Within RPBE//r2SCAN+rVV10, the etch step (*Si)SiBr3 + Br2(g) → *SiBr + SiBr4(g) (Br2 breaking the last Si-Si back bond; once the site has reacted with 2 HBr) on H-terminated Si(100)-(2×1) (one H per dimer atom) (cell area 1.18 nm²) (remark: not checked against measurements) is found to have a reactant adsorption energy (negative if bound) of 0.12 eV. Within r2SCAN+rVV10//rev-vdW-DF2, CH2NH* → CH2N* + H* on Co/Si-terminated CoSi2(110) (remark: not checked against measurements) is found to have a surface reaction energy ΔE, each adsorbate in its own cell of 0.34 eV. A Cl atom (bonded to Si, and to Ga of the surface; Cl-Si 2.13 Å, Cl-surface Ga 2.53 Å; one of 2 alike) of intact adsorbed Si2Cl6 on bare GaN(10-10) surface (at a coverage of 1.01/nm²) was studied in HSE06 ΔSCF on r2SCAN+rVV10 geometries (remark: not checked against measurements; partly dissociated, with a bond stretched by over 18%; at best metastable, as a reacted form is lower), where its Cl 2p3/2 binding energy minus that of Cl bonded to Si in gaseous Si2Cl6 equals -1.12 eV. The band of the torsion of OH bonded to Si (one mode per cell) at the reacting site after the step O-SiMe3* + ZrCp(NMe2)3 → O-Zr(C5H5)(NMe2)2* + SiMe3(NMe2) (earlier: SiMe3(NMe2) binds at O-H and loses NMe2 as HNMe2) on α-cristobalite SiO2(101) with a single-silanol density of 4.9 nm⁻² (1.6 nm² surface cell) was studied in r2SCAN+rVV10 (remark: the product may have lower forms), where its band composition (share of the assigned motion) equals 69 %.